First-principles data

Fe2NiAl3 (P-3m1, no. 164) by WC (remark: doubtful: it includes the strain energy of another functional's geometry) -> FeAl–NiAl mixing energy (Pm-3m endmembers as reference) -24.55 meV per atom